Computed values

Within DFT (r2SCAN), a Zn atom (bonded to 4 O; 1.99 Å from the defect) at an O vacancy (charge +2; the missing O was bonded to 2 In and 1 Zn; nearest metals Zn at 2.0 Å, In at 2.1 Å, In at 2.3 Å, Zn at 2.7 Å and Zn at 3.1 Å) in amorphous InGaZnO4 (remark: not checked against measurements; a learned potential made the glass; without the cell's charged background, about 0.2 eV higher per unit of positive charge; with the core hole its sign may differ) is found to have an initial-state ΔBE(Zn 1s) vs. the Zn mean in the defect-free film of 0.28 eV and a change in the atom's initial-state Zn 1s binding energy on introducing the defect of 0.53 eV.
Dicarbonyl(cyclopentadienyl)(ethyl)ruthenium adsorbed on methylated a-SiO2 (SiOCH model) with 2.8 Si-CH3 and 1.4 OH per nm² (1.45 nm² supercell) was studied in transition-state theory on HSE06-D3(BJ)//r2SCAN+rVV10 (remark: not checked against measurements; one patch of a glass that a learned potential made; the slab may have a lower form), where its Arrhenius activation energy of molecular desorption at 250 °C equals 0.73 eV, its log10 k_des (k_des in s⁻¹) for desorption of the intact molecule at 150 °C equals 9.6, its log10 k_des (k_des in s⁻¹) for desorption of the intact molecule at 250 °C equals 11.3 and its log10 k_des (k_des in s⁻¹) for desorption of the intact molecule at 350 °C equals 12.4.
The etch step *TiF + *O + HF(g) + HF(g) → *TiF-F + *O-H + HF(g) (HF splitting its H-F bond over TiF and O, with a second HF as the proton's relay) on fluorinated (110) surface of rutile TiO2 carrying 5.2 F/nm² in terminal positions and 5.2 F/nm² in bridging positions (1.15 nm² surface cell) was studied in ωB97M-V//r2SCAN+rVV10 (remark: not checked against measurements; a better way to the gas may need less; sensitive to the slab's thickness; the surface is metastable, as it has a lower form), where its Ea,overall (largest rise from any state to a later one, incl. desorption) equals 1.49 eV.
Within r2SCAN+rVV10, the reaction O-H* + TiCl4 → O-TiCl3* + HCl (first ligand exchange) on hydroxylated monoclinic HfO2(-111) with 2.3×10¹⁴ cm⁻² terminal and 2.3×10¹⁴ cm⁻² bridging OH groups (1.31 nm² surface cell) is found to have a ZPE correction to the activation barrier, relative to the adsorbed state of -0.10 eV, a zero-point vibrational energy (ZPVE) correction to the TS energy, relative to the separated reactants of -0.07 eV, a ΔZPE_ads before reaction of 0.03 eV and a ZPE correction to the reaction energy, separated reactants → separated products of -0.10 eV.
Within PW6B95-D3(BJ)//ωB97X-D3(BJ), the gas-phase oxidative addition IrCp + SiH4 → IrH(SiH3)Cp (remark: the same calculation in ωB97M-V missed its lab check on transition metals' reaction enthalpies; strong spin-orbit coupling is left out) is found to have an enthalpy change from reactants to products at 298 K of -294.0 kJ/mol.
Within HSE06 (relaxed in HSE06), interstitial H in amorphous In-Zn-O with an In/Zn atomic ratio of 1/2 (remark: a learned potential made the glass; not checked against measurements; leaves out levels buried in the valence band; some of its traps are shallow in r2SCAN, and may ionise in a larger cell) is found to have a standard deviation over sites of the filled Kohn-Sham defect level (charge -1, as a hydroxyl beside two trapped electrons) of 0.36 eV.
Within LDA on r2SCAN+rVV10 geometries, an unsupported (10-10) nanosheet of 6 cation layers taken from the wurtzite polymorph of AlN (P6_3mc) (2×1 lateral supercell (A = 31 Å²), top and bottom surfaces each carrying 2 H2O) (remark: not checked against measurements; sensitive to the arrangement of H) is found to have an abs. face-to-face vacuum-level offset of 0.00 eV.
A Zn atom (with a share of the trapped electrons; neighbours O at 1.96 and 2.05 Å; nearest metal Zn at 2.41 Å; 4.02 Å from the defect) at interstitial H (charge -1; as a hydroxyl; nearest metals Zn at 2.4 Å, Zn at 2.4 Å, Zn at 2.6 Å, Zn at 2.6 Å and Zn at 2.7 Å) in amorphous ternary oxide containing gallium and zinc in a mole ratio of 1 to 5 was studied in DFT (r2SCAN) (remark: not checked against measurements; a learned potential made the glass; metals trap two of the electrons, and in HSE06 such forms are almost never as stable as charge +1; includes a lasting rearrangement of the glass; without the cell's charged background, about 0.2 eV higher per unit of positive charge; with the core hole its sign may differ), where its initial-state ΔBE(Zn 1s) vs. the Zn mean in the defect-free film equals 0.84 eV and its change in the atom's initial-state Zn 1s binding energy on introducing the defect equals 0.68 eV.
gaseous Ru(NMe2) (name: (dimethylamido)ruthenium) was studied in ωB97M-V//ωB97X-D3(BJ) (remark: not a one-electron transition, so may not be a spectrum's first strong band), where its Ru 4d weight in the hole orbital created by vertical ionization equals 97 % and its root-mean-square radius of the orbital emptied on vertical ionisation equals 1.1 Å.
An F atom (bonded to Ti of the surface; accepting an H bond from O) of reacted ClF3 (split into Cl (on Ti), 2 × F (on Ti) and HF (with H from the slab, with no bond to the surface)) on TiN(111) slab capped by a complete O plane in place of the next N plane, with one O–H bond per three capping O atoms (surface coverage 1.08 nm⁻²) was studied in r2SCAN+rVV10 (remark: an idealized termination; other products may be lower), where its r(F_ads–Ti_surf) equals 1.79 Å, its H···A hydrogen-bond length (accepted from O) equals 1.80 Å and its height h above the top non-H atom of the adsorbate-free slab equals 2.0 Å.
An O atom (bonded to 3 In; 3.14 Å from the defect) at an O vacancy (charge 0; the missing O was bonded to 1 In, 1 Ga and 2 Zn; nearest metals Zn at 1.5 Å, Ga at 1.7 Å, In at 1.9 Å, Zn at 2.6 Å and Zn at 3.6 Å) in a-In–Ga–Zn–O with cation ratio In:Ga:Zn = 2:1:2 was studied in LAK on r2SCAN geometries (remark: such values missed their lab check; a learned potential made the glass; the sign means little, as η is near 1), where its C_Q(¹⁷O) equals -3.12 MHz.
the reaction Al(CH3)(Cp)* → Al(Cp)* + CH3* on Al/Co-terminated CoAl(110) was studied in optB88-vdW//rev-vdW-DF2 (remark: the same calculation in rev-vdW-DF2 missed its lab check), where its activation barrier relative to the adsorbed reactant equals 1.11 eV.